At the r2SCAN meta-GGA level, an atomically thin sheet of NiTeS (P3m1) (2-layer) (remark: doubtful) shows a work function of 4.4 eV.
According to HSE06 hybrid DFT, Ru4Rh3Ni (P-6m2) has a theoretical band gap of 0.0 eV.